Simulation summary

When the (001) surface of TiNbN2 (I41/amd) (10.7 Å film) is calculated with PBEsol, the average distance from each atom to its closest neighbor is 2.089 Å, the slab thickness between the outermost nuclei is 8.853 Å and the smallest interatomic separation is 1.973 Å.

When the rock-salt TiN(110) surface (7.5 Å thick layer) is calculated with PBE, the average distance from each atom to its closest neighbor is 2.026 Å, the slab thickness between the outermost nuclei is 5.931 Å and the smallest interatomic separation is 1.982 Å.

We ran PBEsol on the Ba2 Cu1 O3(001) surface (Immm) (19.4 Å thick layer) and found that its average distance from each atom to its closest neighbor is 2.183 Å, its slab thickness between the outermost nuclei is 16.77 Å and its smallest interatomic separation is 1.889 Å.

When the ordered Hg0.25Zn0.75S(11-20) surface (P3m1) (3.9 Å thick layer) is calculated with PBEsol, the average distance from each atom to its closest neighbor is 2.266 Å, the slab thickness between the outermost nuclei is 2.653 Å and the smallest interatomic separation is 2.237 Å.

When the (010) surface of RuVO4 (Cmmm) (9.9 Å film) is calculated with LDA, the average distance from each atom to its closest neighbor is 1.852 Å, the slab thickness between the outermost nuclei is 9.408 Å and the smallest interatomic separation is 1.718 Å.

We ran PBEsol on the (0001) surface of C40 NbSi2 (P6422) (17.5 Å film) and found that its average distance from each atom to its closest neighbor is 2.566 Å, its slab thickness between the outermost nuclei is 15.39 Å and its smallest interatomic separation is 2.538 Å.

When the C1 N2 Nb2 W1(010) surface (Amm2) (17.7 Å thick layer) is calculated with PBE, the average distance from each atom to its closest neighbor is 2.186 Å, the slab thickness between the outermost nuclei is 16.08 Å and the smallest interatomic separation is 2.099 Å.

We ran PBEsol on a (111)-cut slab of Au1 Ga2 (ca. 14 Å thick, outermost gallium exchanged for antimony) and found that its average distance from each atom to its closest neighbor is 2.646 Å, its distance between the outermost atomic planes is 12.84 Å and its substituent–host nearest-neighbor distance in the film is 2.764 Å.

We ran r²SCAN on the Sb2 Th1(100) surface (P4/nmm) (4.4 Å thick layer) and found that its average distance from each atom to its closest neighbor is 3.017 Å, its slab thickness between the outermost nuclei is 3.794 Å and its smallest interatomic separation is 2.949 Å.

When an isolated sheet of Se4 Sn1 Ti1 (P2/m) (2-layer) is calculated with PBE+D3(BJ), the average distance from each atom to its closest neighbor is 2.592 Å, the distance between the outermost atomic planes is 9.191 Å and the average spacing between adjacent layers is 6.007 Å.

When the (100) surface of rutile VO2 (P42/mnm) (11.3 Å film) is calculated with PBEsol, the average distance from each atom to its closest neighbor is 1.840 Å, the slab thickness between the outermost nuclei is 11.02 Å and the smallest interatomic separation is 1.739 Å.

We ran r²SCAN on the Co1 Ni2 Si6(100) surface (Immm) (5.7 Å thick layer) and found that its average distance from each atom to its closest neighbor is 2.288 Å, its slab thickness between the outermost nuclei is 3.827 Å and its smallest interatomic separation is 2.255 Å.

When the (010) surface of In4GaP4As (Cm) (4.1 Å film) is calculated with PBEsol, the average distance from each atom to its closest neighbor is 2.427 Å, the slab thickness between the outermost nuclei is 3.087 Å and the smallest interatomic separation is 2.290 Å.

When the Ni1 Pt1 Ru2(010) surface (Cm) (4.0 Å thick layer) is calculated with PBEsol, the average distance from each atom to its closest neighbor is 2.470 Å, the slab thickness between the outermost nuclei is 2.653 Å and the smallest interatomic separation is 2.362 Å.

We ran PBEsol on the wurtzite MgTe(11-20) surface (20.5 Å thick layer) and found that its average distance from each atom to its closest neighbor is 2.764 Å, its slab thickness between the outermost nuclei is 18.63 Å and its smallest interatomic separation is 2.713 Å.

When an isolated sheet of Br2 Ga1 Ni1 S2 (Pmm2) (thickness 1 layer) is calculated with rVV10, the average distance from each atom to its closest neighbor is 2.402 Å, the distance between the outermost atomic planes is 5.478 Å, the a-axis lattice constant is 3.497 Å and the lattice parameter b is 4.981 Å.

When the (11-20) surface of Y2ScGaN4 (R3m) (4.9 Å film) is calculated with PBEsol, the average distance from each atom to its closest neighbor is 2.096 Å, the slab thickness between the outermost nuclei is 3.448 Å and the smallest interatomic separation is 1.870 Å.

We ran PBEsol on a (11-20) film of ZrB2 (about 8 Å thick, with Ti for the outermost Zr) and found that its average distance from each atom to its closest neighbor is 1.975 Å, its distance between the outermost atomic planes is 6.078 Å and its substituent–host nearest-neighbor distance in the film is 2.408 Å.

We ran PBEsol on the rock-salt BaSe(001) surface (Fm-3m) (6.6 Å thick layer) and found that its average distance from each atom to its closest neighbor is 3.177 Å, its slab thickness between the outermost nuclei is 3.201 Å and its smallest interatomic separation is 3.177 Å.

We ran PBEsol on the (11-20) surface of CoPd (R-3m) (6.6 Å film) and found that its average distance from each atom to its closest neighbor is 2.471 Å, its slab thickness between the outermost nuclei is 5.349 Å and its smallest interatomic separation is 2.326 Å.

When a (100)-cut slab of ordered Ga0.5Al0.5N (~10 Å slab cut parallel to {11-20} of the hexagonal parent structure, with Sc occupying the outermost Al sites) is calculated with PBE, the average distance from each atom to its closest neighbor is 1.911 Å, the distance between the outermost atomic planes is 8.321 Å and the substituent–host nearest-neighbor distance in the film is 2.030 Å.

When the Co1 Cu1 Ni2(110) surface (Pmm2) (4.0 Å thick layer) is calculated with PBEsol, the average distance from each atom to its closest neighbor is 2.364 Å, the slab thickness between the outermost nuclei is 2.156 Å and the smallest interatomic separation is 2.296 Å.

We ran PBEsol on the ordered HgS0.5Se0.5(010) surface (Cm) (8.5 Å thick layer) and found that its average distance from each atom to its closest neighbor is 2.520 Å, its slab thickness between the outermost nuclei is 6.875 Å and its smallest interatomic separation is 2.395 Å.

When the (11-20) surface of Cd3SeTe2 (P3m1) (6.9 Å film) is calculated with PBE, the average distance from each atom to its closest neighbor is 2.731 Å, the slab thickness between the outermost nuclei is 5.108 Å and the smallest interatomic separation is 2.620 Å.

We ran LDA on the Pb1 Sb2 Sn1(11-20) surface (P-6m2) (10.3 Å thick layer) and found that its average distance from each atom to its closest neighbor is 2.923 Å, its slab thickness between the outermost nuclei is 8.298 Å and its smallest interatomic separation is 2.870 Å.

When the Cd1 Na4 S4 Zn1(001) surface (I222) (10.9 Å thick layer) is calculated with r²SCAN, the average distance from each atom to its closest neighbor is 2.556 Å, the slab thickness between the outermost nuclei is 8.339 Å and the smallest interatomic separation is 2.384 Å.

We ran PBEsol on the (100) surface of MnAs (Pnma) (8.1 Å film) and found that its average distance from each atom to its closest neighbor is 2.406 Å, its slab thickness between the outermost nuclei is 8.030 Å and its smallest interatomic separation is 2.367 Å.

When the wolframite-type MnMoO4(001) surface (5.0 Å thick layer) is calculated with PBE (remark: not the ground state), the average distance from each atom to its closest neighbor is 1.813 Å, the slab thickness between the outermost nuclei is 4.288 Å and the smallest interatomic separation is 1.778 Å.

We ran PBEsol on the (001) surface of gamma-SnF2 (P41212) (6.1 Å film) and found that its average distance from each atom to its closest neighbor is 2.172 Å, its slab thickness between the outermost nuclei is 4.086 Å and its smallest interatomic separation is 2.116 Å.

We ran PBE on the B1 Ti1(001) surface (Pnma) (9.1 Å thick layer) and found that its average distance from each atom to its closest neighbor is 2.025 Å, its slab thickness between the outermost nuclei is 8.043 Å and its smallest interatomic separation is 1.744 Å.

When the Co1 Na1 O2(010) surface (Pmmn) (6.5 Å thick layer) is calculated with PBEsol, the average distance from each atom to its closest neighbor is 1.989 Å, the slab thickness between the outermost nuclei is 4.806 Å and the smallest interatomic separation is 1.859 Å.

When the Al1 Si3 Ti2(010) surface (Amm2) (5.4 Å thick layer) is calculated with PBEsol, the average distance from each atom to its closest neighbor is 2.560 Å, the slab thickness between the outermost nuclei is 3.934 Å and the smallest interatomic separation is 2.469 Å.